SrPbSn2O6 in I-42m | MACE-MPA-0 (machine-learned potential) (remark: doubtful: the cell and its end members may not have kept one structure) | energy of mixing from SrSnO3 and PbSnO3 in the I4/mcm structure: -5.090 meV/atom